Computed values

At the r2SCAN+rVV10 level, a gain peak (mostly the symmetric Ge-H stretch of GeH3 bonded to Si) in the infrared difference spectrum (after less before, reacting groups only, field normal to the surface, 20 cm-1 line width) of the step GeH4(g) → GeH3* + H* (at an adatom and the nearest rest atom (bare Si and bare Si)) on clean Si(111)-2×2 with adatoms (1.5 nm² cell) (remark: not checked against measurements; this method's intensities are noisy on Si and Ge, and weak ones by twofold or more; the product may have lower forms) shows an IR band strength gained per cell, quoted for a single line with the same peak height of 72 km/mol.
According to r2SCAN+rVV10, a gain peak (mostly the Ge-H stretch of GeH bonded to two Ge) in the infrared difference spectrum (after less before, reacting groups only, field normal to the surface, 20 cm-1 line width) of the step GeH3* → GeH* + H2(g) (at the two atoms of one dimer (Ge-GeH3 and Ge-H)) on Ge(001)-(2×1) surface terminated with hydrogen except at the reaction site (2.6 nm² cell) (remark: not checked against measurements; this method's intensities are noisy on Si and Ge, and weak ones by twofold or more; the product may have lower forms) has an IR band strength gained per cell, quoted for a single line with the same peak height of 13 km/mol.
At the r2SCAN+rVV10 level, a gain peak (mostly the O-H stretch of hydrogen-bonded OH bonded to Si) in the infrared difference spectrum (after less before, reacting groups only, field normal to the surface, 20 cm-1 line width) of the step O-HfCl3* + H2O → O-HfCl2(OH)* + HCl (earlier: HfCl4 binds at O-H and loses Cl as HCl) on low-cristobalite SiO2(101) (single-silanol coverage: 4.9 nm⁻²) (1.6 nm² cell) (remark: not checked against measurements; the product may have lower forms) shows an IR band strength gained per cell, quoted for a single line with the same peak height of 270 km/mol.
According to r2SCAN+rVV10, a gain peak (mostly the symmetric C-H stretch of CH3 bonded to N) in the infrared difference spectrum (after less before, reacting groups only, field normal to the surface, 20 cm-1 line width) of the step Hf(NEtMe)4 → Hf(NEtMe)3* + NEtMe* on β-Si3N4(0001) with no adsorbed species (1.5 nm² cell) (remark: not checked against measurements; the product may have lower forms) has an IR band strength gained per cell, quoted for a single line with the same peak height of 39 km/mol.